Computed values

Within transition-state theory on optB88-vdW//r²SCAN+rVV10 (no better than guessing on published processes), the initial uptake of tetrakis(tert-butoxo)hafnium after the inhibitor butanethiol (100 Pa; a layer with a one-molecule gap in each cell wherever it stays) on bare Cu(111) against amorphous Si₃N₄ having 4.3 NH₂ and 4.3 NH sites per nm² (at 10 Pa precursor) (remark: r2SCAN+rVV10 missed its lab check on sticking probabilities; first steps on ideal surfaces, not a film's selectivity; one patch of a glass that a learned potential made; the slab has a lower form; this approach missed its lab check on selectivity; uptake on Cu(111) may be too high) is found to have a log10 of the uptake rate ratio of Cu(111) to Si₃N₄ at 150 °C of -22.3 and a log10 of the uptake rate ratio of Cu(111) to Si₃N₄ at 250 °C of -19.5.